First-principles data

DFT (r2SCAN) gives a (1 0 -1)-oriented surface of Sc6SiSe5 (C2/m, #12) a workfunction of 3.12 eV.

DFT-PBEsol predicts that a (11-20)-oriented surface of Be3Cu2B (R-3m, #166) has a workfunction of 4.43 eV.

DFT (r2SCAN) gives a (0001)-oriented surface of Nb9CsC6Se6 (P-31m, #162) a workfunction of 1.22 eV.

DFT-PBEsol gives a (0 3 1)-oriented surface of Pt2W (Immm, #71) a workfunction of 5.34 eV.

DFT (r2SCAN) gives a (1 1 1)-oriented surface of Al3ZnZr12 (Im-3m, #229) a workfunction of 4.07 eV.

DFT (r2SCAN) gives a (0 0 1)-oriented surface of GaTa5Si3 (Pnma, #62) a workfunction of 4.35 eV.

r²SCAN+rVV10 gives a (10-10)-oriented surface of W3TlTe3 (P63/m, #176) a workfunction of 3.57 eV.

DFT (r2SCAN) gives a (10-12)-oriented surface of Au2Pt6YNaB2 (P6/mmm, #191) a workfunction of 4.57 eV.

DFT (r2SCAN) gives a (1 0 0)-oriented surface of IrSiAsP (P21/c, #14) a workfunction of 5.11 eV.

DFT (r2SCAN) predicts that the (101) surface of HfTiRh2 (I4/mmm) has a workfunction of 3.62 eV.

DFT (r2SCAN) predicts that a (11-22)-oriented surface of hexagonal Laves phase Co3Mn2Ge (P63/mmc, #194) has a workfunction of 4.23 eV.

DFT (LDA) gives the (211) surface of Zr4MoGe3 (I4/mcm) a workfunction of 3.57 eV.

DFT-PBEsol predicts that a (0 2 3)-oriented surface of Sc2CaO3F (Cmcm, #63) has a workfunction of 3.40 eV.

DFT (r2SCAN) predicts that the (111) surface of TaNi (Pmma) has a workfunction of 4.39 eV.

DFT (r2SCAN) predicts that a (1 1 2)-oriented surface of Pt5TaSi (P4/mmm, #123) has a workfunction of 5.24 eV.

DFT (r2SCAN) predicts that the (010) surface of YPd5In (Cmmm) has a workfunction of 4.35 eV.

DFT (r2SCAN) gives the (111) surface of FeNi2Pd3 (Cmmm) a workfunction of 4.48 eV.

DFT (r2SCAN) gives a (1 1 0)-oriented surface of fcc elemental iron a workfunction of 3.85 eV. As measured, Fe (γ, Fm-3m) has a work function of 4.31 eV (thermionic).

DFT (r2SCAN) gives a (0 1 0)-oriented surface of tungsten silicide (C2/c, #15) a workfunction of 4.21 eV. When WSi2 (I4/mmm) is measured, the work function is 4.7 eV (300 K).

DFT (r2SCAN) gives the (012) surface of TaW2Co2NiB3 (Pnma) (no spin) a workfunction of 4.74 eV.

DFT (r2SCAN) gives a (21-30)-oriented surface of Co2Hf (P63/mmc, #194) a workfunction of 4.00 eV.

DFT (r2SCAN) predicts that a (0 1 0)-oriented surface of Sn2Zr (Cmcm, #63) has a workfunction of 4.04 eV.

r²SCAN+rVV10 predicts that a (2 1 0)-oriented surface of Ta3Hf (Fm-3m, #225) has a workfunction of 4.06 eV.

DFT (r2SCAN) gives a (1 0 0)-oriented surface of Ga5Ru4Ti (Cmmm, #65) a workfunction of 3.50 eV.